{"formula": "amorphous In-Ga oxide (In:Ga = 2:1)", "case": "O atom (bonded to 2 In and 2 Ga; 3.51 Å from the defect) at an O vacancy holding two H (charge +2; as one H on metal and a hydroxyl; the missing O was bonded to 1 In and 2 Ga; nearest metals Ga at 1.8 Å, Ga at 2.0 Å, In at 2.6 Å, In at 3.3 Å and In at 3.3 Å)", "xc": "HSE06 on r2SCAN geometries", "remark": "such values missed their lab check; a learned potential made the glass; includes a lasting rearrangement of the glass", "quadrupole coupling C_Q of ¹⁷O [MHz]": 2.21}
{"formula": "amorphous oxide of In and Ga in the atomic ratio 1:2", "case": "O atom (bonded to 2 In and 1 Ga; 2.90 Å from the defect) at an O vacancy holding one H (charge +1; as H on metal; the missing O was bonded to 2 In and 1 Ga; nearest metals Ga at 1.7 Å, In at 2.1 Å, In at 2.3 Å, Ga at 3.4 Å and Ga at 3.5 Å)", "xc": "r2SCAN", "remark": "such values missed their lab check; a learned potential made the glass", "quadrupole coupling C_Q of ¹⁷O [MHz]": 4.74, "field-gradient asymmetry η": 0.52}
{"formula": "amorphous oxide of Ga and Zn in the atomic ratio 1:1", "case": "O atom (bonded to 3 Ga; 2.53 Å from the defect) at interstitial H (charge -1; as H on metal; nearest metals Zn at 1.7 Å, Ga at 1.8 Å, Zn at 3.1 Å, Zn at 3.2 Å and Ga at 3.2 Å)", "xc": "HSE06 on r2SCAN geometries", "remark": "such values missed their lab check; a learned potential made the glass; usually not the lowest form at this charge", "quadrupole coupling C_Q of ¹⁷O [MHz]": 6.16}
{"formula": "amorphous In-Ga-Zn-O (In:Ga:Zn = 1:4:1)", "case": "O atom (bonded to 3 Ga; 3.52 Å from the defect) at an O vacancy holding one H (charge -1; as H on metal; the missing O was bonded to 2 Ga and 1 Zn; nearest metals Ga at 1.3 Å, Ga at 1.7 Å, Zn at 2.1 Å, Ga at 3.0 Å and Ga at 3.5 Å)", "xc": "LAK on r2SCAN geometries", "remark": "such values missed their lab check; a learned potential made the glass; metals trap two of the electrons, and in HSE06 such forms are almost never as stable as charge +1", "quadrupole coupling C_Q of ¹⁷O [MHz]": 5.80}
{"formula": "amorphous In-Ga-Zn-O (In:Ga:Zn = 2:3:1)", "case": "O atom (bonded to 1 In, 1 Ga and 2 Zn at 1.97 to 2.28 Å), quenched structure 6, no defects", "xc": "HSE06 on r2SCAN geometries", "remark": "such values missed their lab check; a learned potential made the glass", "quadrupole coupling C_Q of ¹⁷O [MHz]": -2.99}
{"formula": "amorphous In-Ga-Zn-O (In:Ga:Zn = 3:1:1)", "case": "O atom (bonded to 2 In and 2 Zn; 2.49 Å from the defect) at interstitial H (charge +1; as a hydroxyl; nearest metals Zn at 2.3 Å, Zn at 2.5 Å, In at 2.6 Å, In at 2.8 Å and In at 2.8 Å)", "xc": "r2SCAN", "remark": "such values missed their lab check; a learned potential made the glass; includes a lasting rearrangement of the glass", "quadrupole coupling C_Q of ¹⁷O [MHz]": 3.34, "field-gradient asymmetry η": 0.65}
{"formula": "amorphous oxide of In and Zn in the atomic ratio 2:1", "case": "O atom (bonded to 2 In and 1 Zn; 2.91 Å from the defect) at an O vacancy holding one H (charge +1; as H on metal; the missing O was bonded to 3 In; nearest metals In at 2.1 Å, In at 2.2 Å, In at 2.5 Å, Zn at 3.1 Å and Zn at 3.1 Å)", "xc": "HSE06 on r2SCAN geometries", "remark": "such values missed their lab check; a learned potential made the glass", "quadrupole coupling C_Q of ¹⁷O [MHz]": 3.31}
{"formula": "amorphous oxide of In and Ga in the atomic ratio 1:5", "case": "O atom (bonded to 1 In and 2 Ga; 2.44 Å from the defect) at an O vacancy with one H 3.0 Å away (charge -1; as H on metal; the missing O was bonded to 3 Ga; the metals nearest to the vacant site are Ga at 1.4 Å, Ga at 1.7 Å, Ga at 2.2 Å, Ga at 3.5 Å and Ga at 3.5 Å)", "xc": "HSE06 on r2SCAN geometries", "remark": "such values missed their lab check; a learned potential made the glass; metals trap two of the electrons, and in HSE06 such forms are almost never as stable as charge +1; includes a lasting rearrangement of the glass", "quadrupole coupling C_Q of ¹⁷O [MHz]": 4.77}
{"formula": "amorphous In-Ga-Zn oxide (In:Ga:Zn = 10:1:1)", "case": "O atom (neighbours Ga at 1.84 Å (which has 4 O), In at 2.02 Å (6 O), In at 2.10 Å (6 O); 2.98 Å from the defect) at an O vacancy (charge 0; the missing O was bonded to 2 Ga and 1 Zn; nearest metals Ga at 1.5 Å, Ga at 1.7 Å, Zn at 2.1 Å, Ga at 3.2 Å and In at 3.5 Å)", "xc": "LAK on r2SCAN geometries", "remark": "such values missed their lab check; a learned potential made the glass; it may ionize in a larger cell", "quadrupole coupling C_Q of ¹⁷O [MHz]": 4.69, "field-gradient asymmetry η": 0.69}
{"formula": "amorphous oxide of In and Zn in the atomic ratio 1:5", "case": "O atom (bonded to 3 In and 1 Zn; 3.24 Å from the defect) at an O vacancy (charge 0; the missing O was bonded to 2 In and 2 Zn; nearest metals In at 1.2 Å, Zn at 2.0 Å, In at 2.5 Å, Zn at 2.7 Å and Zn at 3.6 Å)", "xc": "HSE06 on r2SCAN geometries", "remark": "such values missed their lab check; a learned potential made the glass", "quadrupole coupling C_Q of ¹⁷O [MHz]": -2.63}
{"formula": "amorphous Ga-Zn oxide (Ga:Zn = 5:1)", "case": "O atom (bonded to 3 Ga; 3.83 Å from the defect) at an O vacancy (charge +2; the missing O was bonded to 3 Ga; nearest metals Ga at 2.0 Å, Ga at 2.1 Å, Ga at 2.7 Å, Ga at 2.7 Å and Zn at 3.2 Å)", "xc": "LAK on r2SCAN geometries", "remark": "such values missed their lab check; a learned potential made the glass", "quadrupole coupling C_Q of ¹⁷O [MHz]": 4.27}
{"formula": "amorphous InGaZnO4 (cooled at 3 K/ps)", "case": "O atom (bonded to 2 In, 1 Ga and 1 Zn; to 1 In, 1 Ga and 1 Zn without the defect; 2.65 Å from the defect) at an O vacancy with one H 3.7 Å away (charge -1; as H on metal; the missing O was bonded to 1 In, 1 Ga and 2 Zn; the metals nearest to the vacant site are Ga at 1.2 Å, Ga at 1.7 Å, Ga at 2.8 Å, Zn at 3.0 Å and In at 3.3 Å)", "xc": "HSE06 on r2SCAN geometries", "remark": "such values missed their lab check; a learned potential made the glass; it may ionize in a larger cell; metals trap two of the electrons, and in HSE06 such forms are almost never as stable as charge +1", "quadrupole coupling C_Q of ¹⁷O [MHz]": -3.08}
{"formula": "amorphous In-Ga-Zn-O (In:Ga:Zn = 3:2:1)", "case": "O atom (bonded to 3 In and 1 Zn; 3.24 Å from the defect) at an O vacancy holding one H (charge +1; as H on metal; the missing O was bonded to 2 In, 1 Ga and 1 Zn; nearest metals In at 2.0 Å, In at 2.1 Å, Ga at 2.7 Å, Zn at 2.9 Å and Zn at 3.0 Å)", "xc": "LAK on r2SCAN geometries", "remark": "such values missed their lab check; a learned potential made the glass; the sign means little, as η is near 1", "quadrupole coupling C_Q of ¹⁷O [MHz]": 2.97}
{"formula": "amorphous oxide of In and Zn in the atomic ratio 5:1", "case": "O atom (bonded to 3 In; 3.81 Å from the defect) at two interstitial H from a split H2 (charge 0; as one H on metal and a hydroxyl; the metals nearest to either H are In at 1.8 Å, Zn at 2.3 Å, Zn at 2.4 Å, In at 2.8 Å and In at 2.8 Å)", "xc": "HSE06 on r2SCAN geometries", "remark": "such values missed their lab check; a learned potential made the glass", "quadrupole coupling C_Q of ¹⁷O [MHz]": 5.77}
{"formula": "amorphous oxide of In and Zn in the atomic ratio 1:1", "case": "O atom (bonded to 1 In and 2 Zn; 1.98 Å from the defect) at interstitial H (charge -1; as a hydroxyl; nearest metals Zn at 2.5 Å, In at 2.6 Å, In at 2.8 Å, Zn at 2.8 Å and In at 3.5 Å)", "xc": "r2SCAN", "remark": "such values missed their lab check; a learned potential made the glass; it may ionize in a larger cell; metals trap two of the electrons, and in HSE06 such forms are almost never as stable as charge +1; includes a lasting rearrangement of the glass", "quadrupole coupling C_Q of ¹⁷O [MHz]": 3.36, "field-gradient asymmetry η": 0.59}
{"formula": "amorphous oxide of Ga and Zn in the atomic ratio 2:1", "case": "O atom (bonded to 2 Ga and 1 Zn; 3.59 Å from the defect) at an O vacancy (charge 0; the missing O was bonded to 2 Ga and 2 Zn; nearest metals Ga at 1.6 Å, Ga at 1.8 Å, Zn at 2.5 Å, Zn at 2.6 Å and Zn at 2.8 Å)", "xc": "r2SCAN", "remark": "such values missed their lab check; a learned potential made the glass", "quadrupole coupling C_Q of ¹⁷O [MHz]": 4.18, "field-gradient asymmetry η": 0.12}
{"formula": "amorphous In-Ga-Zn-O (In:Ga:Zn = 1:2:1)", "case": "O atom (bonded to 2 Ga and 1 Zn; 3.72 Å from the defect) at interstitial H (charge -1; as a hydroxyl; nearest metals Ga at 2.4 Å, Ga at 2.4 Å, In at 2.8 Å, Ga at 2.9 Å and Ga at 3.0 Å)", "xc": "HSE06 on r2SCAN geometries", "remark": "such values missed their lab check; a learned potential made the glass; it may ionize in a larger cell; metals trap two of the electrons, and in HSE06 such forms are almost never as stable as charge +1; includes a lasting rearrangement of the glass", "quadrupole coupling C_Q of ¹⁷O [MHz]": 5.98}
{"formula": "amorphous In-Ga oxide (In:Ga = 1:1)", "case": "O atom (bonded to 2 In and 1 Ga; 3.55 Å from the defect) at interstitial H (charge +1; as a hydroxyl; nearest metals In at 2.6 Å, In at 2.6 Å, In at 3.0 Å, In at 3.4 Å and In at 3.4 Å)", "xc": "r2SCAN", "remark": "such values missed their lab check; a learned potential made the glass; the sign means little, as η is near 1", "quadrupole coupling C_Q of ¹⁷O [MHz]": -2.59, "field-gradient asymmetry η": 0.92}
{"formula": "amorphous In-Ga-Zn-O (In:Ga:Zn = 1:1:2)", "case": "O atom (bonded to 2 Ga and 1 Zn at 1.85 to 2.00 Å), quenched structure 8, no defects", "xc": "HSE06 on r2SCAN geometries", "remark": "such values missed their lab check; a learned potential made the glass", "quadrupole coupling C_Q of ¹⁷O [MHz]": 4.76}
{"formula": "amorphous oxide of Ga and Zn in the atomic ratio 1:5", "case": "O atom (bonded to 1 Ga and 3 Zn; 3.75 Å from the defect) at interstitial H (charge +1; as a hydroxyl; nearest metals Zn at 2.4 Å, Ga at 2.5 Å, Zn at 2.6 Å, Zn at 2.6 Å and Zn at 2.8 Å)", "xc": "LAK on r2SCAN geometries", "remark": "such values missed their lab check; a learned potential made the glass; includes a lasting rearrangement of the glass; the sign means little, as η is near 1", "quadrupole coupling C_Q of ¹⁷O [MHz]": 2.88}
{"formula": "amorphous Ga2O3 (a-Ga2O3)", "case": "O atom (bonded to 3 Ga; 2.10 Å from the defect) at an O vacancy holding two H (charge +2; as one H on metal and a hydroxyl; the missing O was bonded to 3 Ga; nearest metals Ga at 1.8 Å, Ga at 1.9 Å, Ga at 2.3 Å, Ga at 3.0 Å and Ga at 3.7 Å)", "xc": "LAK on r2SCAN geometries", "remark": "such values missed their lab check; a learned potential made the glass", "quadrupole coupling C_Q of ¹⁷O [MHz]": 5.54}